Calculations on Ti6FeSn2 [P-62m] with r2SCAN yield a formation energy of -0.3 eV/atom. With r2SCAN, we obtain for monoclinic NaTlRaO₃ [C2/c] a formation energy of -1.7 eV/atom. Calculations on hexagonal V₄InSnC₂ [P6̄m2] with r2SCAN yield a formation energy of -0.4 eV/atom. Calculations on monoclinic Cu₂InTe₂S [Cc] with r²SCAN+rVV10 yield a formation energy of -0.3 eV/atom. Calculations on tetragonal LaSeS [I4/mmm] with r2SCAN yield a formation energy of -2.1 eV/atom. Calculations on monoclinic CoH₂Br₂ [C2/m] with r²SCAN+U+rVV10 yield a formation energy of -0.4 eV/atom. Calculations on cubic Sc₂IrGa [Fm3̄m] with r2SCAN yield a formation energy of -0.9 eV/atom. Calculations on orthorhombic Ti₈Ir₇Al₁₅ [Imm2] with r2SCAN yield a formation energy of -0.9 eV/atom. With r2SCAN, we obtain for monoclinic Zr₂Pd₂SnGe [Pm] a formation energy of -0.8 eV/atom. With r2SCAN, we obtain for CaNiPdP2 [I-4m2] a formation energy of -0.9 eV/atom. With r2SCAN, we obtain for orthorhombic TiVMo₁₄ [Cmmm] a formation energy of -0.1 eV/atom. Calculations on monoclinic Pa₈TiS₁₇ [C2/m] with r2SCAN yield a formation energy of -1.9 eV/atom. Calculations on trigonal RbLiMn₂I₈ [P3̄] with r²SCAN+U+rVV10 yield a formation energy of -0.8 eV/atom. Calculations on orthorhombic SrFePdAl₅ [Imm2] with r2SCAN yield a formation energy of -0.4 eV/atom. Calculations on triclinic (SeBr₃)(IBr₂) [P1̄] with r²SCAN+rVV10 yield a formation energy of -0.1 eV/atom. With r²SCAN+U, we obtain for trigonal LiZnFeF₆ [P321] a formation energy of -2.8 eV/atom.